VMo2S4 (P-1), tungsten substituting for molybdenum, 1 in 8 by HSE -> net μ_spin per cell 0.000 μ_B
LiBaInCl6(11-20) (P312), 9.9 Å film by r²SCAN -> ionisation energy 7.5 eV
ScHfRhZn (P4mm) by MS0 -> electronic density of states near the Fermi level (within about 0.4 eV) 0.643 states/eV per atom
Nb3Se4 (P6_3/m), bromine substituting for selenium (6-fold site), 1 in 24 by GGA-PBEsol -> electronic density of states near the Fermi level (within about 0.4 eV) 0.392 states/eV per atom
WSi2C3 (I-4m2) by HSE -> calculated energy gap 0.0 eV
MgSb2P2O10 (P1), carbon substituting for phosphorus (site 1 of 2), 1 in 6 by HSE -> calculated width of the largest electronic gap close to EF 1.621 eV, calculated ε(lowest unoccupied) − ε(highest occupied) 1.161 eV, net μ_spin per cell 1 μ_B
Cs2ZrCl6 (Fm-3m) by HSE -> unit-cell parameter a 10.66 Å, density 3.120 g cm⁻³, average nearest-neighbor distance 2.759 Å, minimum atomic pair distance r_min 2.469 Å; vs measured: a = 10.41 Å (J1_1 (K2PtCl6 type)), density 3.33 g/cm³ (cubic)
CrFeCo2(100) (I-4m2), 3.5 Å film by HSE -> calculated energy gap 0.0 eV